orthorhombic SiSe (space group Cmc2_1, orthorhombic) | r2SCAN+rVV10 | interlayer sliding barrier 5.16 meV Å⁻² | sliding barrier ΔE_slide (larger value if there are two inequivalent gaps) 5.16 meV Å⁻²
Hf2WO6 (space group C2/m), (10-1) surface | r2SCAN+U+rVV10 | E_surf 1.4 J/m^2
YNiC2 (space group Amm2), (100) surface, no spin | DFT (r2SCAN) | E_surf 1.9 J/m^2
tetragonal HgZnSn2Sb4 (space group I-4, tetragonal), face: (1 1 0) | RPBE (remark: on (110)) | potential of zero charge (RPBE) -0.50 V | areal double-layer capacitance Cdl from DFT-RPBE 9.9 μF/cm²
tetragonal Zr2IrGa8 (space group P4/mmm, tetragonal), (112) surface plane | DFT (r2SCAN) | vacuum work function 4.4 eV
monoclinic V2O2(OH)3 (space group Cm, monoclinic), (010) surface plane | r2SCAN+D4 | ionization energy 4.6 eV
monoclinic LaSbO4 (space group P2_1/c, monoclinic) | r2SCAN+rVV10 | formation energy per atom -2.5 eV per atom
orthorhombic YOsB2 (space group Pnma, orthorhombic) | DFT (r2SCAN) | atomic volume 12 Å³/atom
tetragonal ordered In0.5Al0.5Sb (space group I-42d, tetragonal) | RPBE | RPBE ΔE_ads(*H) 0.54 eV
monoclinic YSbSe3 (space group P2_1/m, monoclinic), (001) surface plane | DFT (r2SCAN) | ionization energy 5.9 eV
orthorhombic TaWB (space group Cmcm, orthorhombic), (010) surface plane, sites: 2 | RPA, on RPBE's structures | CO adsorption energy E_ads calculated within the random-phase approximation (RPA) -1.06 eV
MgZr8 (space group Cmcm), (131) surface | DFT (r2SCAN) | E_surf 1.8 J/m^2
MgAg7Zn4 (space group P-1), (-121) surface | RPBE | ΔE_ads of undissociated O2 at the RPBE level -1.20 eV
tetragonal SrCdSi2P4 (space group I-4, tetragonal) | DFT (r2SCAN) | atomic volume 22 Å³/atom
orthorhombic BaAg4Ga2 (space group Cmmm, orthorhombic), (041) surface plane | DFT (r2SCAN) | E_surf 0.7 J/m^2
monoclinic Co4Al13 (space group C2/m, monoclinic), point defect Cl_i | DFT (r2SCAN) | binding energy of a single interstitial Cl atom -2.29 eV | volume change on inserting one Cl atom 18.1 Å^3 | change in total magnetic moment of the cell on adding one Cl atom 0.00 Bohr magnetons